Calculated properties

With GGA-PBEsol, we obtain for NbAu2 (space group P6/mmm) a heat of formation of -0.20 eV per atom.